(1 1 0)-oriented WPt₄ surface (No. 87), 4.4 Å film by r2SCAN → vacuum work function 5.35 eV
Li2RaGeSe4 (I-42m), (100) surface, 3.5 Å film by N12-SX → computed smallest valence-to-conduction band gap at the same k-point 2.667 eV